Simulation summary

DFT-PBEsol run on (010) Cu2HgSiSSe3 surface (space group Cm), film thickness 8.0 Å finished: E_vac − E_CBM = 4.42 eV
DFT-r2SCAN run on (001) KNaZnSe2 surface (space group C2/c), film thickness 5.4 Å finished: E_vac − E_CBM = 2.25 eV
DFT-r2SCAN run on InGa4P5 (space group R3m), (11-20) surface, 5.9 Å film finished: E_vac − E_CBM = 4.85 eV
rVV10 run on Sb2STe2 (space group Pm), 2D slab, 2L (remark: doubtful) finished: E_vac − E_CBM = 5.12 eV
HSE06+D3 run on H2Cd2O3 (space group P-3m1), 2D slab, 2L finished: E_vac − E_CBM = 2.33 eV
MVS run on SiSbSe3 (space group R-3), sheet, 2 layers finished: E_vac − E_CBM = 3.92 eV
HSE06+D3(BJ) run on VSn3S3Se5 (space group Pm), 2D slab, 2L (remark: doubtful) finished: E_vac − E_CBM = 5.74 eV
DFT-r2SCAN run on (010) Yb2OS2 surface (space group P21/c), film thickness 6.7 Å (remark: 4f levels left out) finished: E_vac − E_CBM = 3.41 eV